Simulation summary

According to SCAN+rVV10, the (100) surface of AgGaO2 in Pna21 (13.6 Å film) has a calculated band gap of 0.34 eV. When bulk AgGaO2 (β, Pna21) is measured, the band gap is 2.1 eV.
According to r2SCAN+D3(BJ)-ATM, monoclinic K2HgTe2 in C2/m (remark: doubtful: it relaxed to a cell whose proportions differ from the given one's by over 8%) has a calculated band gap of 2.02 eV.
At the HSE06+D3 level, a freestanding sheet of rhombohedral Sc2CF2 in R-3m (1 layer thick) shows a calculated band gap of 1.93 eV.
According to PBEsol+U, LiNbO3-type MgTiO3 in R3c has a calculated band gap of 3.74 eV. Measurements on MgTiO3 (geikielite, R-3) find a band gap of 3.7 eV.
At the HISS level, the (110) tetragonal NbRhAu surface in I4mm (film thickness 9.5 Å) shows a calculated band gap of 0.00 eV.
According to HISS, a film, in (010) orientation, of Zr2O (slab thickness of about 8 Å) has a calculated band gap of 0.00 eV.
According to HSE, the (11-20) rhombohedral CoPdNi2 surface in R3m (film thickness 3.8 Å) has a calculated band gap of 0.00 eV.
At the PBEsol+DMFT level, tetragonal FeIr2Rh in I-4m2 shows a calculated band gap of 0.00 eV.
At the HLE16 level, monoclinic C4N2H12Cl in P21/c shows a calculated band gap of 6.92 eV.
According to DFT-LDA, the (001) monoclinic Ti2RhS4 surface in C2/m (film thickness 10.4 Å) has a calculated band gap of 0.00 eV.
At the WC level, orthorhombic ordered Rb0.5K0.5Na0.5Li0.5Te in Pmm2 shows a calculated band gap of 2.07 eV.
At the HSE level, the (010) monoclinic Ca2AgCu2 surface in C2/c (film thickness 5.6 Å) shows a calculated band gap of 0.00 eV.